{"formula": "Y5Ni2Bi", "sg": "I4/mcm", "xc": "DFT (r2SCAN)", "calculated density [g/cm^3]": 6.39, "decomposition energy (negative if stable) [meV per atom]": 24, "cohesive energy [eV/atom]": 4.50, "density of states at the Fermi energy [per eV per atom]": 0.85}
{"formula": "Sr5CaO6", "sg": "C2/m", "xc": "DFT (r2SCAN)", "calculated density [g/cm^3]": 4.78, "decomposition energy (negative if stable) [meV per atom]": 17, "cohesive energy [eV/atom]": 5.34}
{"formula": "Li2MoO4", "sg": "R-3", "xc": "DFT (r2SCAN)", "calculated density [g/cm^3]": 3.07, "decomposition energy (negative if stable) [meV per atom]": -61, "cohesive energy [eV/atom]": 5.20, "experiment": "density 3.03 g/cm³ (single crystal)"}
{"formula": "BeZnSi2As4", "sg": "I-4, No. 82", "xc": "DFT (r2SCAN)", "calculated density [g/cm^3]": 4.43, "decomposition energy (negative if stable) [meV per atom]": 10, "cohesive energy [eV/atom]": 3.54}
{"formula": "CaGe2O5", "sg": "P-1, No. 2", "xc": "r2SCAN+rVV10", "calculated density [g/cm^3]": 4.90, "decomposition energy (negative if stable) [meV per atom]": 7, "cohesive energy [eV/atom]": 5.42, "experiment": "CaGe2O5 (phase not stated): density 4.86 g/cm³"}
{"formula": "Hf5Ge3", "sg": "P63/mcm", "xc": "r2SCAN+rVV10", "calculated density [g/cm^3]": 12.27, "decomposition energy (negative if stable) [meV per atom]": 8, "cohesive energy [eV/atom]": 6.47, "density of states at the Fermi energy [per eV per atom]": 0.36}
{"formula": "Lu4Hf3O12", "sg": "P-1, No. 2", "xc": "DFT (r2SCAN)", "calculated density [g/cm^3]": 9.88, "decomposition energy (negative if stable) [meV per atom]": -20, "cohesive energy [eV/atom]": 7.56}
{"formula": "Cs3BP2", "sg": "C2/c, No. 15", "xc": "DFT (r2SCAN)", "calculated density [g/cm^3]": 3.50, "decomposition energy (negative if stable) [meV per atom]": -146, "cohesive energy [eV/atom]": 3.08, "experiment": "Cs3BP2 (monoclinic): density 3.548 g/cm³ (single crystal, X-ray density)"}
{"formula": "Sc4Bi3Se", "sg": "Cmmm, No. 65", "xc": "r2SCAN+rVV10", "calculated density [g/cm^3]": 7.32, "decomposition energy (negative if stable) [meV per atom]": 43, "cohesive energy [eV/atom]": 4.47, "density of states at the Fermi energy [per eV per atom]": 0.33}
{"formula": "NbNi4", "sg": "I4/m, No. 87", "xc": "DFT (r2SCAN)", "calculated density [g/cm^3]": 9.28, "decomposition energy (negative if stable) [meV per atom]": 55, "cohesive energy [eV/atom]": 5.16, "density of states at the Fermi energy [per eV per atom]": 1.13}
{"formula": "olivine iron silicon sulfide", "xc": "DFT (r2SCAN)", "calculated density [g/cm^3]": 3.49, "decomposition energy (negative if stable) [meV per atom]": 37, "cohesive energy [eV/atom]": 4.29}
{"formula": "Y6VO12", "sg": "R-3, No. 148", "xc": "DFT (r2SCAN)", "calculated density [g/cm^3]": 5.16, "decomposition energy (negative if stable) [meV per atom]": 99, "cohesive energy [eV/atom]": 6.82, "density of states at the Fermi energy [per eV per atom]": 0.45}
{"formula": "LN-type zinc metastannate", "xc": "DFT (r2SCAN)", "calculated density [g/cm^3]": 6.86, "decomposition energy (negative if stable) [meV per atom]": 32, "cohesive energy [eV/atom]": 4.39}
{"formula": "BaMn2(PO4)2", "sg": "R-3, No. 148", "xc": "r2SCAN+U", "calculated density [g/cm^3]": 4.41, "decomposition energy (negative if stable) [meV per atom]": -6}
{"formula": "TiTaB4", "sg": "P6/mmm, No. 191", "xc": "DFT (r2SCAN)", "calculated density [g/cm^3]": 8.56, "decomposition energy (negative if stable) [meV per atom]": 11, "cohesive energy [eV/atom]": 7.14, "density of states at the Fermi energy [per eV per atom]": 0.22}
{"formula": "LaIrGa6", "sg": "P4/mmm, No. 123", "xc": "DFT (r2SCAN)", "calculated density [g/cm^3]": 8.25, "decomposition energy (negative if stable) [meV per atom]": 3, "cohesive energy [eV/atom]": 4.08, "density of states at the Fermi energy [per eV per atom]": 0.34}
{"formula": "Bi3Te2Se2", "sg": "R-3m", "xc": "r2SCAN+rVV10", "calculated density [g/cm^3]": 7.77, "decomposition energy (negative if stable) [meV per atom]": 64, "cohesive energy [eV/atom]": 2.84, "density of states at the Fermi energy [per eV per atom]": 0.38}
{"formula": "Fe5Ga3Ge2", "sg": "P4/mmm, No. 123", "xc": "DFT (r2SCAN)", "calculated density [g/cm^3]": 7.83, "decomposition energy (negative if stable) [meV per atom]": 176, "cohesive energy [eV/atom]": 3.88, "density of states at the Fermi energy [per eV per atom]": 0.40}
{"formula": "NbMn2Ni9", "sg": "P4/mmm, No. 123", "xc": "DFT (r2SCAN)", "calculated density [g/cm^3]": 8.78, "decomposition energy (negative if stable) [meV per atom]": 15, "cohesive energy [eV/atom]": 4.76, "density of states at the Fermi energy [per eV per atom]": 0.51}
{"formula": "AgIn2AsTe2", "sg": "Cc, No. 9", "xc": "r2SCAN+rVV10", "calculated density [g/cm^3]": 5.84, "decomposition energy (negative if stable) [meV per atom]": 28, "cohesive energy [eV/atom]": 3.06}
{"formula": "Sb8Te3", "sg": "R-3m", "xc": "r2SCAN+D4", "calculated density [g/cm^3]": 6.44, "decomposition energy (negative if stable) [meV per atom]": 6, "density of states at the Fermi energy [per eV per atom]": 0.05}
{"formula": "Ba3CdO", "sg": "I4/mcm, No. 140", "xc": "r2SCAN+rVV10", "calculated density [g/cm^3]": 5.48, "decomposition energy (negative if stable) [meV per atom]": 1, "cohesive energy [eV/atom]": 3.45, "density of states at the Fermi energy [per eV per atom]": 0.61}
{"formula": "Ti3Rh2In3", "sg": "P-62m, No. 189", "xc": "DFT (r2SCAN)", "calculated density [g/cm^3]": 8.19, "decomposition energy (negative if stable) [meV per atom]": -5, "cohesive energy [eV/atom]": 4.57, "density of states at the Fermi energy [per eV per atom]": 0.40}
{"formula": "HfTaSe4", "sg": "P3m1", "xc": "DFT (r2SCAN)", "calculated density [g/cm^3]": 7.41, "decomposition energy (negative if stable) [meV per atom]": 49, "cohesive energy [eV/atom]": 5.28, "density of states at the Fermi energy [per eV per atom]": 0.26}
{"formula": "stannite-type Cu2CdSiTe4", "xc": "DFT (r2SCAN)", "calculated density [g/cm^3]": 5.78, "decomposition energy (negative if stable) [meV per atom]": 10, "cohesive energy [eV/atom]": 3.06, "experiment": "density 5.86 g/cm³ (stannite, 300 K, X-ray)"}
{"formula": "NdIrGe", "sg": "Pnma, No. 62", "xc": "DFT (r2SCAN)", "calculated density [g/cm^3]": 11.29, "decomposition energy (negative if stable) [meV per atom]": 11, "density of states at the Fermi energy [per eV per atom]": 0.56}
{"formula": "CaPt5Si2", "sg": "Immm, No. 71", "xc": "DFT (r2SCAN)", "calculated density [g/cm^3]": 13.44, "decomposition energy (negative if stable) [meV per atom]": 49, "cohesive energy [eV/atom]": 5.85, "density of states at the Fermi energy [per eV per atom]": 0.31}
{"formula": "TbAgOS", "sg": "P4/nmm, No. 129", "xc": "DFT (r2SCAN)", "calculated density [g/cm^3]": 7.61, "decomposition energy (negative if stable) [meV per atom]": 62}
{"formula": "DyCoSn", "sg": "Pnma, No. 62", "xc": "DFT (r2SCAN)", "calculated density [g/cm^3]": 9.03, "decomposition energy (negative if stable) [meV per atom]": 51, "density of states at the Fermi energy [per eV per atom]": 0.51}
{"formula": "bismuth tungstate", "sg": "C2/m, No. 12", "xc": "r2SCAN+rVV10", "calculated density [g/cm^3]": 9.42, "decomposition energy (negative if stable) [meV per atom]": 21, "cohesive energy [eV/atom]": 5.25, "experiment": "Bi2WO6 (Pca21): density 9.5 g/cm³"}
{"formula": "TiNi4P2", "sg": "P42/mnm, No. 136", "xc": "DFT (r2SCAN)", "calculated density [g/cm^3]": 7.09, "decomposition energy (negative if stable) [meV per atom]": 15, "cohesive energy [eV/atom]": 5.02, "density of states at the Fermi energy [per eV per atom]": 0.73}
{"formula": "Y6MgRh2", "sg": "Immm, No. 71", "xc": "DFT (r2SCAN)", "calculated density [g/cm^3]": 5.31, "decomposition energy (negative if stable) [meV per atom]": 19, "cohesive energy [eV/atom]": 4.62, "density of states at the Fermi energy [per eV per atom]": 0.97}